With transition-state theory on r2SCAN+rVV10, we obtain for the reaction O-[C4H12NSi]* + MoOCl4 → O-MoOCl3* + [C4H12NSi]Cl at a full inhibitor layer of bis(dimethylamino)dimethylsilane (bound by SiMe2(NMe2)2 + H* → SiC4H12N* + C2H7N; 1.8 per nm²), less one molecule per cell, on amorphous Al2O3 surface with an OH density of 7.2 nm⁻² (1.11 nm² supercell, gas pressure 10 Pa) (remark: not checked against measurements; an unconfirmed saddle; one patch of a glass that a learned potential made; other bonds change too; the slab has a lower form; with estimated vibrations) a log10 of the net turnover frequency in s⁻¹ at 250 °C, neglecting competing reactions of 3.6, a log10 of the net turnover frequency in s⁻¹ at 400 °C, neglecting competing reactions of 2.7 and a log10 of the net turnover frequency in s⁻¹ at 550 °C, neglecting competing reactions of 2.0.
Calculations on gaseous CBr2I (name: dibromoiodomethyl radical) with ωB97M-V//ωB97X-D3(BJ) yield a cation energy change on optimisation from the neutral molecule's geometry of -0.22 eV and an anion energy change on optimisation from the neutral molecule's geometry of -1.11 eV.
With PBE0-D3(BJ)/SMD//B3LYP-D4, we obtain for the reaction in water with reactants Si(NH2)3(OSiH3) and H3PO4 and products Si(NH2)3(OP(O)(OH)2) and SiH3(OH) (non-ionized species at 1 mol·L⁻¹ in pure water, solvent not modeled explicitly) (remark: checked against only a few measurements) a Gibbs free energy of reaction at 25 °C of -32.3 kJ mol⁻¹.
With DD-PBE0 on r2SCAN geometries, we obtain for an interstitial Bi in fluorinated silica glass (SiOF) containing 7% F (mean of per-cell minimum-energy sites) (remark: not checked against measurements; the glass is a bond-switching model) an E(2+/3+) - E_VBM of 2.56 eV, an E(1+/2+) - E_VBM of 4.13 eV, an E(0/1+) - E_VBM of 5.90 eV and an E(1-/0) - E_VBM of 8.92 eV.
Calculations on a Zn atom (bonded to 4 O at 1.99 to 2.13 Å) in low-density a-InGaZnO4 (ρ = 4.75 g/cm³) (quenched, defect-free, sample ID 7) with HSE06 on r2SCAN geometries (remark: such values missed their lab check; a learned potential made the glass; the sign means little, as η is near 1) yield a C_Q(⁶⁷Zn) of -15.8 MHz.
With r2SCAN+rVV10, we obtain for the reaction Si2H6(g) → SiH3* + SiH3* (dissociative adsorption; SiH3 goes to the Si atom and SiH3 to the Ga atom) at the two atoms of one dimer (bare Si and bare Ga) on 2×1-reconstructed Si(001), otherwise H-terminated (lateral cell area of 2.36 nm²) a length of the newly formed Si-Si bond in the product of 2.33 Å and a Si–Ga distance for the bond formed in the reaction, in the product of 2.39 Å.
With r2SCAN meta-GGA, we obtain for a pair made of P on the Si site and S on the O site in α-quartz SiO2 (defect charge of -1) a Si Bader charge (one atom, 2.2 Å from the defect center) of 3.08 e, a mean QTAIM charge q(O) of 2 atoms 2.3 Å from the centre of the defect of -1.58 e, an O Bader charge (one atom, 2.8 Å from the defect center) of -1.61 e, a q_Bader(O) at 3.1 Å from the defect centre (mean of 2 atoms, lower-valued of 2 distinct sets there) of -1.62 e, a Bader charge of one O atom 3.1 Å from the defect center (higher value of the 2 types at that distance) of -1.56 e and a Si Bader charge (one atom, 3.2 Å from the defect center) of 3.23 e.
With ωB97M-V//ωB97X-D3(BJ), we obtain for gaseous Ti(NH2)2 (name: diamidotitanium) (remark: not checked against measurements) a vertical IP of 6.45 eV, an IP_ad of 6.32 eV, an EA_vert of 0.34 eV, an adiabatic electron affinity (EA_a) of 0.42 eV and a vertical electron detachment energy of the anion of 0.42 eV.
Calculations on Zn single atom on pristine 1H-phase WSe2 monolayer, free-standing with RPBE on r2SCAN+rVV10 geometries (remark: the same calculation in r2SCAN+rVV10 missed its lab check) yield a −ΔE_ads at the most stable site, relative to the free atom of -0.12 eV and a saddle-point energy for permeation relative to the free atom of 4.79 eV.
With CCSD(T)//ωB97X-D3(BJ), we obtain for the process e⁻ + GeCl2(PH3) → GeCl(PH3)⁻ + Cl (DEA, gas phase, product anion as loosely associated fragments) (remark: not checked against measurements; a ground state's spin is unsure) a thermochemical threshold Eth(0 K) of 2.90 eV.
Calculations on a pair made of interstitial F and interstitial H in zinc-blende SiGe (an ordered alloy, charge 0, C3v symmetry, local vibrational mode: the highest of 5, mainly a stretch of Ge-H) with RPBE at r2SCAN's lattice (remark: rough, as the stretch pulls hard on its neighbours) yield a harmonic mode frequency ω (64-site supercell, Brillouin zone sampled at one point) of 1953 cm^-1.
With CCSD(T) with measured sublimation enthalpies and rev-vdW-DF2's formation energy of the solid, we obtain for the gas-to-solid reaction forming one TaSi2(s) from TaI5(g) and 13/4 SiH2Cl2(g), with 5/4 SiI4(g) and 13/2 HCl(g) as by-products a reaction enthalpy at 298 K of 2.97 eV.
Calculations on CF3C(O)CHC(CF)O* → CC(O)CHC(CF3)O* + F* on Ru(0001) with harmonic transition-state theory on r2SCAN+rVV10//rev-vdW-DF2 (remark: the same calculation in rev-vdW-DF2 missed its lab check on barriers) yield a decadic logarithm of the forward rate coefficient in s⁻¹ at 200 °C of 8.3, a decadic logarithm of the forward rate coefficient in s⁻¹ at 300 °C of 9.2, a decadic logarithm of the forward rate coefficient in s⁻¹ at 400 °C of 9.8 and a log10 of the reverse rate coefficient in s⁻¹ per surface site at 300 °C, for unit coverages of the reacting species of 0.6.
Calculations on a C atom (in C3H9Si; bonded to 3 H and Si; one of 3 alike) of the adsorbed product of the step Si-H* + SiMe3(NMe2) → Si-SiMe3* + HNMe2 on dimerized Si(100) (2×1) with a monolayer of H, one on each dimer atom (surface coverage 0.85 nm⁻²) with r2SCAN on r2SCAN+rVV10 geometries (remark: the product may have lower forms) yield a ground-state Bader charge of C of -0.73 e, a Bader charge on C in the core-hole state, including the charge of the hole of -1.39 e, an adsorbate Bader electron gain in the core-hole state (overstates charge transfer) of 0.48 and a spread of initial-state C 1s binding-energy shifts over like sites (maximum minus minimum) of 0.08 eV.
Calculations on perovskite-type KNbO3 ((001) film at +1% biaxial strain, space group Amm2) with DD-PBE0 on r2SCAN+rVV10 geometries (remark: not checked against measurements) yield a computed VBM–CBM gap of 3.60 eV.
Calculations on the reaction CH3C(CH)CH2* → CH2C(CH)CH2* + H* on Al/Ir-terminated IrAl(110) with rev-vdW-DF2 (remark: this method missed its lab check) yield an activation energy from the adsorbed reactant of 0.86 eV.
Calculations on t-phase (P42/nmc) ZrO2 with La and Si dopants on 12.5% and 6.25% of the cation sites and compensating vacancies on 3.12% of the O sublattice (fully relaxed Zr26La4Si2O62 supercell, one special quasi-random structure) with r2SCAN+rVV10 (remark: not checked against measurements; the tetragonal cell is distorted, and is tetragonal only on average) yield a direction-averaged optical permittivity of 4.82.
Calculations on heavily doped GaAs (F-43m) with 3.12% substitution of As by Se ([Se] = 6.9×10²⁰ cm⁻³) (periodic neutral impurities, r2SCAN lattice of the undoped host, spin-orbit coupling neglected) with HSE06 on r2SCAN geometries (remark: not checked against measurements; the sampled k-points may miss some valleys) yield an EF − E_CBM of the pure host at equal electron concentration with a homogeneous compensating background charge of 0.732 eV.
Calculations on interstitial H in amorphous In-Ga-Zn-O with an In:Ga:Zn atomic ratio of 1:4:1 (N = 174 atoms, sample 1) with HISS + transition-state theory with r2SCAN prefactors (remark: a learned potential made the glass; the activation energy is too high, to judge by measurements) yield a lg(D / cm² s⁻¹) at 100 °C, Fermi level at EC, with trapping at charge -1 of -23.7, a lg(D / cm² s⁻¹) at 200 °C, Fermi level at EC, with trapping at charge -1 of -18.7, a lg(D / cm² s⁻¹) at 300 °C, Fermi level at EC, with trapping at charge -1 of -15.5 and a lg(D / cm² s⁻¹) at 400 °C, Fermi level at EC, with trapping at charge -1 of -13.3.
With rev-vdW-DF2, we obtain for the reaction Ti(CH3CH(CH2)CH3)CpCl2* + H* → TiCpCl2* + CH3CH(CH3)CH3* on Al-terminated Al3Ti(110) a d(Ti–C) at the transition state for the bond being cleaved of 2.35 Å, a r(C···H) of the newly forming bond in the transition structure of 1.58 Å, a TS imaginary mode frequency with a frozen slab (absolute value) of 901 cm^-1, a net Bader charge on the adsorbate in the activated complex of -1.21 e and a ZPE difference between transition state and initial state of 0.06 eV.
With rev-vdW-DF2, we obtain for an ordered monolayer of the amine C18H39N (R-NH2 → RNH2*, R = octadecyl) on bare (001)-oriented monoclinic WO3 surface (3.69 molecules/nm², 2 per cell) (remark: this kind of calculation missed its lab check; such tilts were far too large) a tail tilt ⟨θ⟩ from the surface normal of 49.5 deg.
Calculations on interstitial Al in trigonal Te (P3121) with r2SCAN+rVV10 with HSE06 band edges (remark: an unsure finite-size correction; a lower state may be missing; spin-orbit coupling matters here, and is left out; this method missed its lab check) yield an E(0/1+) - E_VBM of 0.47 eV and an E_CBM - E(0/1+) of 0.14 eV.
Calculations on a Zn atom (bonded to 4 O at 1.93 to 1.98 Å) in amorphous In-Zn oxide (In:Zn = 1:3) (defect-free, quenched sample 4) with LAK on r2SCAN geometries (remark: such values missed their lab check; a learned potential made the glass) yield a C_Q(⁶⁷Zn) of 17.4 MHz.
Calculations on gaseous Se(NEtMe)(OH)⁻ (doublet, anion of: (ethylmethylamido)(hydroxo)selenium) with ωB97X-D3(BJ) yield a Hirshfeld charge on Se of -0.17 e, a Hirshfeld charge on the NEtMe ligand of -0.41 e, a Hirshfeld (stockholder) charge of coordinated OH of -0.43 e, an unpaired spin population on selenium from Hirshfeld analysis of 0.54, a NEtMe spin population (Hirshfeld) of 0.24 and a Hirshfeld spin on the coordinated OH group of 0.21.
With a mean-field microkinetic model on r2SCAN+rVV10//rev-vdW-DF2 (worse than guessing on published processes), we obtain for Mo deposition on an Mo(321) substrate by thermal ALD with sequential exposures to MoF6 and then H2 (doses: 10 Pa for 2 s then 100 Pa for 10 s, with 5 s purges) (remark: this model missed its lab check; every site acts as a step edge in the model; self-limited growth) a net areal density of Mo atoms added per cycle at 400 °C of 0.39 atoms/nm².
With optB88-vdW//rev-vdW-DF2, we obtain for NH adsorbed on Al-terminated γ-TiAl(110) (remark: the same calculation in rev-vdW-DF2 missed its lab check) a formation energy referenced to gas-phase NH3 and H2 of -1.16 eV.
With LAK on r2SCAN geometries, we obtain for an O atom (bonded to 3 Ga; 2.88 Å from the defect) at interstitial H (charge -1; as a hydroxyl; nearest metals Ga at 2.6 Å, Ga at 2.6 Å, Ga at 2.8 Å, Ga at 2.9 Å and Ga at 3.1 Å) in a-Ga2O3 (remark: such values missed their lab check; a learned potential made the glass; metals trap two of the electrons, and in HSE06 such forms are almost never as stable as charge +1; includes a lasting rearrangement of the glass; the sign means little, as η is near 1) a NQCC C_Q for ¹⁷O of 5.10 MHz.
With a mean-field microkinetic model on optB88-vdW//rev-vdW-DF2 (worse than guessing on published processes), we obtain for thermal ALD, film: CoSi, starting surface: CoSi(100), mixed Co/Si termination, pulse sequence: Co(CO)3(NO), SiH3N(CH3)2 (doses: 10 Pa for 2 s then 100 Pa for 10 s, with 5 s purges) (remark: this model missed its lab check; growth from the precursor alone may be false; the model has no sink for the precursor's carbon, so any that stays limits growth; saturation is unsure, as dense layers rebuild the surface; no growth of CoSi, with solid SiO2 favoured; that may be false, as this functional puts deposition too far uphill; the precursor alone deposits more if its residues can form a compound; not yet steady) a net areal density of Co atoms added per cycle at 200 °C of 0.017 atoms/nm² and a net areal density of Si atoms added per cycle at 200 °C of 0.034 atoms/nm².
With transition-state theory with Eckart tunneling on PBE0-D3(BJ)//ωB97X-D3(BJ), we obtain for the gas-phase abstraction Ru(cymene)(chd) + OH → Ru(cyclo[C(C(CH3)2)CHCHC(CH3)CHCH])(chd) + H2O (chd: 1,3-cyclohexadiene, cymene: p-cymene) (remark: not checked against measurements; overstated, as the saddle lies below the reactants) a log10 of the high-pressure-limit rate constant (cm³ molecule⁻¹ s⁻¹) at 100 °C of -9.3, a log10 of the high-pressure-limit rate constant (cm³ molecule⁻¹ s⁻¹) at 200 °C of -9.2, a log10 of the high-pressure-limit rate constant (cm³ molecule⁻¹ s⁻¹) at 300 °C of -9.2 and a log10 of the high-pressure-limit rate constant (cm³ molecule⁻¹ s⁻¹) at 400 °C of -9.4.
With ωB97M(2)//PBE0-D3(BJ), we obtain for the gas-phase reaction SiMe3(OEt) → SiMe3(OH) + C2H4 (remark: not checked against measurements) a ΔH_298K for the reaction of 58.4 kJ mol⁻¹.
Calculations on an O atom (bonded to 4 Ga; 3.04 Å from the defect) at interstitial H (charge -1; as H on metal; nearest metals Ga at 1.5 Å, Ga at 2.0 Å, Ga at 3.2 Å, Zn at 3.3 Å and Ga at 3.6 Å) in amorphous GaZnO_x (Ga/Zn = 5/1) with HSE06 on r2SCAN geometries (remark: such values missed their lab check; a learned potential made the glass; usually not the lowest form at this charge; includes a lasting rearrangement of the glass) yield a NQCC C_Q for ¹⁷O of 3.08 MHz.
Calculations on gaseous SnH(OH2) (name: aquahydridotin) with ωB97M-V//ωB97X-D3(BJ) (remark: not checked against measurements) yield an IP_ad of 6.19 eV.